Calculated properties

an amorphous ternary oxide containing indium and gallium in a mole ratio of 1 to 2 (defect-free) was studied in r2SCAN with semicore states (remark: such values missed their lab check; a learned potential made the glass), where its average magnitude of the ⁷¹Ga quadrupole coupling constant C_Q, maximum of 8 quenched samples equals 20.4 MHz and its 1σ sample-to-sample spread in the mean absolute ⁷¹Ga quadrupolar coupling constant C_Q across 8 quenched samples equals 0.9 MHz.